Simulation summary

Cu2Pd5 (No. 12) was studied in PET-OMat-S (machine-learned potential) (remark: without LO-TO splitting), where its highest-frequency Γ mode without LO–TO splitting equals 209 1/cm.

Within SevenNet-0 (machine-learned potential), Ni4Fe3 (No. 12) (remark: without LO-TO splitting) is found to have a highest-frequency Γ mode without LO–TO splitting of 268 1/cm.

InHg2 (No. 139) was studied in PBEsol (remark: without LO-TO splitting), where its highest-frequency Γ mode without LO–TO splitting equals 77 1/cm.

Within PET-OMat-S (machine-learned potential), CoFeReTi (No. 99) (remark: without LO-TO splitting) is found to have a highest-frequency Γ mode without LO–TO splitting of 267 1/cm.

Sn3STe2 (P-3m1) was studied in PBEsol (remark: without LO-TO splitting), where its highest-frequency Γ mode without LO–TO splitting equals 179 1/cm.

Within SevenNet-0 (machine-learned potential), Ni2ZnGa (P4/mmm) (remark: doubtful: it relaxed to a cell whose proportions differ from the given one's by over 8%; without LO-TO splitting) is found to have a highest-frequency Γ mode without LO–TO splitting of 212 1/cm.

NbScSi4 (No. 38) was studied in SevenNet-l3i5 (machine-learned potential) (remark: without LO-TO splitting), where its highest-frequency Γ mode without LO–TO splitting equals 375 1/cm.

Within MEAM (force field), CoFe2Mn (No. 99) (remark: without LO-TO splitting) is found to have a highest-frequency Γ mode without LO–TO splitting of 278 1/cm.

Within LDA, SnZrSe4 (No. 10) (remark: without LO-TO splitting) is found to have a highest-frequency Γ mode without LO–TO splitting of 244 1/cm.

Within PET-MAD-S 1.6 (machine-learned potential), Zr2HfN3 (No. 12) (remark: without LO-TO splitting) is found to have a highest-frequency Γ mode without LO–TO splitting of 512 1/cm.

InGa2Al2P5 (R3m) was studied in PBEsol (remark: without LO-TO splitting), where its highest-frequency Γ mode without LO–TO splitting equals 460 1/cm.

ordered In0.75Ga0.25Se (No. 8) was studied in MACE-MPA-0+D3(BJ) (machine-learned potential) (remark: without LO-TO splitting), where its highest-frequency Γ mode without LO–TO splitting equals 251 1/cm.